Ge3Sb2SeTe5 (R3m) / vdW-DF3-opt1 / density of states N(E) averaged over approximately EF ± 0.4 eV: 0.308 states/eV per atom
ordered In₀.₆Al₀.₄P (Imm2, no. 44) / r2SCAN+D3(BJ) / harmonic average of the effective mass of holes over crystal directions: 0.287 m₀
H6 K2 Pd1 (Fm-3m, no. 225), on the lattice of Rb2PdH6 / r2SCAN / mean nearest-neighbor separation: 1.949 angstrom / average distance from the K site to its 12 nearest neighbors: 3.056 angstrom
Co2 Ni1 Ru1 Si8 (P4/mmm, no. 123), +3% biaxial strain in the (001) plane / PBEsol / average volume per atom: 13.4 Å3/atom